First-principles data

tetragonal Sc₃Cu₂Al [P4/mmm, tetragonal] / WC (remark: doubtful: it includes the strain energy of another functional's geometry) / enthalpy of formation: -0.3 eV/atom
hexagonal BaMgCu [P-62m, hexagonal] / PBEsol / enthalpy of formation: 0.0 eV/atom